Simulation summary

compound, space group, theory, remark, ΔEf [eV/atom], lab value
ScPt2Ga, "P4/mmm, No. 123", rMS-RPBEl, -, -1.0, -
Ru12Al2Ga, I4/m, rSCAN, doubtful: it includes the strain energy of another functional's geometry, -0.1, -
beta-HgS, "F-43m, No. 216", LDA+SOC, doubtful: it includes the strain energy of another functional's geometry, -0.2, "formation enthalpy = -53.6 kJ/mol (black, cubic)"
LaScAg2Cd2Sb4, "P3m1, No. 156", vdW-DF-C09, doubtful: it includes the strain energy of another functional's geometry, -0.3, -
Fe7Pb, I4/mmm, r2SCAN, -, 0.2, -
KRbLiHgF6, P42/mmc, r2SCAN, -, -2.4, -
SbBTe, R-3m, rVV10, -, 0.6, -
Sr2Au2PAs, "P-6m2, No. 187", WC, -, -0.9, -
AlBNP, C2/m, r2SCAN, doubtful: it includes the strain energy of another functional's geometry, -0.7, -
PtPd2Te3Se3, "R3, No. 146", TM, doubtful: it includes the strain energy of another functional's geometry, -0.3, -
In2Al2P3Sb, "R3m, No. 160", MS-B86bl, doubtful: it includes the strain energy of another functional's geometry, -0.3, -
PNO2H6, "C2/m, No. 12", mBEEF, doubtful: it includes the strain energy of another functional's geometry, 0.5, PNO2H6 (Cmme): formation enthalpy = -180 kcal/mol (298 K)
Sc3IrRhGe, I4/mmm, PET-MAD-S 1.6 (machine-learned potential), doubtful: it relaxed to a cell whose proportions differ from the given one's by over 8%, -1.0, -
RbClF6, R-3m, r2SCAN, -, -1.3, -
Rh2MnIn, "P4/mmm, No. 123", RPA@PBEsol, doubtful: it includes the strain energy of another functional's geometry, -0.4, -
Y4Pt4GaSn, "P4/mnc, No. 128", r2SCAN, -, -1.2, -
Au5In, P2/m, SevenNet-l3i5 (machine-learned potential), -, -0.1, -
Co2Ir, "I4/mcm, No. 140", MS-PBEl, doubtful: it includes the strain energy of another functional's geometry, 0.4, -
TaP, "I41md, No. 109", PET-OMat-S (machine-learned potential), -, -0.9, -
Nb4Pt5Pd, "P4/mmm, No. 123", r2SCAN+SOC, -, -0.6, -
TiMnCoPt, "Pmmm, No. 47", MACE-MPA-0 (machine-learned potential), -, -0.5, -
AgAlTiTe4, "I-4, No. 82", PBEsol, -, -0.3, -
Nb5Cr4, "I4/mmm, No. 139", SevenNet-0 (machine-learned potential), -, 0.1, -
SrFe2S6, "P-31m, No. 162", HSE06, doubtful: it includes the strain energy of another functional's geometry, -0.2, -
Ti5Pt, "Cmmm, No. 65", r2SCAN, -, -0.4, -
FePd3Au, "Cmcm, No. 63", MACE-MPA-0 (machine-learned potential), -, -0.1, -
CdAlSbTe, "R3m, No. 160", PBEsol, -, -0.2, -
IrNi5CuAu, "Immm, No. 71", PBEsol, -, 0.1, -
Pt3PdSe8, "R-3m, No. 166", LDA, doubtful: it includes the strain energy of another functional's geometry, -0.3, -
Ag3Mn3VTe8, "R-3m, No. 166", PBEsol, -, -0.1, -
Zn2SSe, I-42d, AM05, -, -0.7, -
ordered PbSe0.8Te0.2, "Immm, No. 71", r2SCAN, -, -0.6, -